DFT results

Compound & Symmetry & Case & Functional & Remark & Result \\
\hline
antiperovskite Cr$_{3}$GaN & - & - & r2SCAN & - & density of states within about 0.2 eV of the Fermi level 0.927 states/eV per atom \\
Bi1 Sb2 Sc1 Se2 Te4 & - & nanosheet, uniaxial Δa/a$_{0}$ = -1.5%, with a the shortest lattice vector & PET-MAD-S 1.6+D3(BJ) (machine-learned potential) & - & energy relative to the unstrained cell 1.203 meV/atom; uniaxial stress, positive in tension -0.874 N/m \\
Bi1 Sb1 Se3 & - & nanosheet, +4.8% in-plane biaxial strain & PBE0@PBE & - & electron affinity 5.17 eV \\
Cd1 Cl4 Mn1 & - & nanosheet, +3.6% in-plane biaxial strain & r2SCAN & - & ionization potential 7.02 eV \\
K2SeO & P63mc & - & LDA & - & lattice constant a 4.640 Å; lattice constant c 9.763 Å; density 3.160 g/cm³; mean distance to the nearest neighbour 2.352 Å; shortest distance from K to its first shell of neighbours 2.723 Å; longest distance from K to its first shell of neighbours 3.505 Å \\
K2 Nb1 O6 Ta1 & P4/mmm & - & PET-MAD-S 1.6 (machine-learned potential) & without LO-TO splitting & highest zone-center phonon 730 cm-1 \\
Al3 Au2 Co2 In3 & Pm & - & MACE-MPA-0 (machine-learned potential) & - & formation energy -0.19 eV/atom \\
O4 Ti1 V1 & - & nanosheet, -0.8% in-plane biaxial strain & PBE & - & theoretical band gap 0.00 eV \\
Mg2Zn2S3Se & Amm2 & - & PET-OMat-S+D3(BJ) (machine-learned potential) & - & volume 21.7 Å³/atom \\
Cl6 Na2 Ti1 & Fm$\bar{3}$m & - & PBE & doubtful & electron effective mass 2.11 m_e \\
As3 Bi1 Se3 Te3 & - & nanosheet & r2SCAN & doubtful & electron affinity 4.67 eV \\
Al2 In1 Sb3 & P3m1 & - & GW (G0W0 from LDA) & - & theoretical band gap 1.05 eV \\
O10 Ti2 Zr3 & I4/mmm & under 3 GPa & PBE & - & change in volume -1.227 % \\
Mo1 Nb4 W3 & Pm & -3% biaxial strain parallel to (001) & r2SCAN & - & longest distance from W to its first shell of neighbours 2.943 Å; strain normal to the (001) plane 4.187 % \\
SiGe & P3m1 & +2.4% biaxial strain in the (0001) plane & PBEsol & - & lattice constant a 4.024 Å; lattice constant c 9.536 Å; density 3.753 g/cm³; mean distance to the nearest neighbour 2.411 Å; shortest distance from Si to its first shell of neighbours 2.403 Å; longest distance from Si to its first shell of neighbours 2.446 Å \\
Cd1 Cu2 O4 W1 & I4mm & under 16 GPa & PBEsol & - & volume 11.3 Å³/atom \\